Calculated properties

[HSE06] K2BaThS4 [P2/m], La replacing Th, 1-in-4 replacement: calculated widest gap near the Fermi level = 3.362 eV, calculated gap between filled and empty levels = 0.000 eV